aluminum cobalt fluoride (AlCoF6) [No. 148]
functional: MACE-MPA-0 (machine-learned potential)
remark: without LO-TO splitting
highest phonon wavenumber at q = 0 (without LO–TO splitting): 595 1/cm

PbCuAgGeS3Se [No. 1]
functional: HSE06 hybrid DFT
remark: without LO-TO splitting
highest phonon wavenumber at q = 0 (without LO–TO splitting): 388 1/cm

AuCu4Sn [F-43m]
functional: DFT (PBEsol)
remark: without LO-TO splitting
highest phonon wavenumber at q = 0 (without LO–TO splitting): 319 1/cm

SrTeF6 [No. 12]
functional: PET-MAD-S 1.6 (machine-learned potential)
remark: without LO-TO splitting
highest phonon wavenumber at q = 0 (without LO–TO splitting): 561 1/cm

magnesium vanadium oxide (Mg2V2O7) [No. 12]
functional: r2SCAN meta-GGA
remark: without LO-TO splitting
highest phonon wavenumber at q = 0 (without LO–TO splitting): 932 1/cm

M-type LuTaO4, -0.5% uniaxial strain along [001]
functional: r2SCAN meta-GGA
remark: without LO-TO splitting
highest phonon wavenumber at q = 0 (without LO–TO splitting): 827 1/cm

ordered SrTe0.25Se0.75 [No. 166]
functional: r2SCAN+D4
remark: without LO-TO splitting
highest phonon wavenumber at q = 0 (without LO–TO splitting): 188 1/cm

Cu2ZnSiSSe3 [Cm]
functional: PET-OMat-S+D3(BJ) (machine-learned potential)
remark: without LO-TO splitting
highest phonon wavenumber at q = 0 (without LO–TO splitting): 455 1/cm